Crystal & Space group & Theory & Result \\
\hline
Co$_{2}$Fe$_{3}$WP$_{6}$O$_{24}$ & R3 & r²SCAN+U & distance to the next valence band of its spin 0.90 eV; distance to the valence top of the other spin 0.83 eV \\
Cs2RuBr6 & I4/mmm & r²SCAN+rVV10 & distance to the next valence band of its spin 0.51 eV \\
CrLaSeO$_{6}$ & P$\bar{3}$1c & r²SCAN+U & distance to the next valence band of its spin 0.00 eV \\
FrCmS2 & R-3m & r²SCAN+rVV10 & distance to the next valence band of its spin 0.01 eV \\
CoZnCa$_{3}$O$_{6}$ & C2/c & r²SCAN+U & distance to the next valence band of its spin 0.03 eV \\
ReGd$_{3}$O$_{7}$ & Cmcm & DFT (r2SCAN) & distance to the next valence band of its spin 0.01 eV \\
PdCuCs$_{2}$O$_{4}$ & Amm2 & DFT (r2SCAN) & distance to the next valence band of its spin 0.00 eV \\
Pu$_{2}$AgTl$_{3}$Se$_{6}$ & C2/m & r²SCAN+rVV10 & distance to the next valence band of its spin 0.00 eV \\
CuSeO$_{4}$·H$_{2}$O & P$\bar{1}$ & DFT (r2SCAN) & distance to the next valence band of its spin 0.26 eV \\
RuGaBiO$_{6}$ & P4$_{2}$nm & DFT (r2SCAN) & distance to the next valence band of its spin 0.16 eV \\
SnMn$_{2}$BiO$_{6}$ & P1 & r²SCAN+U & distance to the next valence band of its spin 0.08 eV \\
FeKAs & P4/nmm & r²SCAN+rVV10 & distance to the next valence band of its spin 0.32 eV \\